Within PBEsol on HSE06 geometries, a Ta interstitial in monoclinic HfO$_2$ (charge +2, spin 1/2, about C1 symmetry, nucleus: Hf with 7 O at 2.11 to 2.24 Å and 1 Ta at 2.76 Å, 2.76 Å from the atom with the most spin) (remark: hardly checked against measurements for such a metal; the isotropic part lacks core polarization) is found to have an isotropic hyperfine coupling constant of ¹⁷⁷Hf of 41.7 MHz and a ¹⁷⁷Hf anisotropic hyperfine parameter b (A∥ = a + 2b) of 9.34 MHz.